## wurtzite Al0.75Sc0.25N with Hf on 8.33% of the cation sites and C on 8.33% of the anion sites, stress-free, one quasi-random Al32Sc12Hf4C4N44 cell, single domain
DFT-PBEsol results
remark: not checked against measurements
stress-form piezoelectric constant (e33): 2.79 C m⁻²
stress-form piezoelectric constant (e31): -0.80 C m⁻²
stress-form piezoelectric constant (e15): -0.23 C m⁻²
effective thin-film piezoelectric coefficient e<sub>31</sub>,f: -2.59 C m⁻²

## wurtzite Ga0.75Sc0.25N with compensating vacancies on 2.08% of the cation sites and compensating vacancies on 2.08% of the N sites, stress-free, one quasi-random Ga35Sc12N47 cell, single domain
r2SCAN+rVV10 results
remark: not checked against measurements
stress-form piezoelectric constant (e33): 1.40 C m⁻²
stress-form piezoelectric constant (e31): -0.40 C m⁻²
stress-form piezoelectric constant (e15): -0.26 C m⁻²
effective thin-film piezoelectric coefficient e<sub>31</sub>,f: -0.97 C m⁻²